First-principles data

formula, symmetry, system, functional, remark, result
LiSbSe2, P3m1, -, DFT (PBE), -, volume 29.9 Å³ per atom
Cd5Se4Te, "I-4m2, #119", -, r2SCAN meta-GGA, -, volume 30.1 Å³ per atom
Li2Mn3VO8, R-3m, -, DFT (PBEsol), -, magnetic moment 0.64 μB per atom
CuMnF4, "Cmmm, #65", -, PBE+U, -, largest spin moment on one atom 4.610 μB
empressite (AgTe), -, "-3.6% biaxial strain in the (001) plane, other dimensions held", PET-OMAD-S+D3(BJ) (machine-learned potential), doubtful: it relaxed to a cell whose proportions differ from the given one's by over 8%, "energy relative to the unstrained cell 30.91 meV/atom; mean in-plane stress, positive in tension -6.563 GPa"
Ag2ZnGeH8, "P3m1, #156", -, r2SCAN meta-GGA, -, lattice constant a 4.704 Å; lattice constant c 8.960 Å; density 3.499 g/cm³; mean distance to the nearest neighbour 1.615 Å
TiSn2S6, -, sheet, HSE03, -, electron affinity 5.60 eV
PbZnO2, P4/nmm, "+3% biaxial strain in the (001) plane, other dimensions held", r2SCAN meta-GGA, -, hole mass (harmonic mean over directions) 0.783 m_e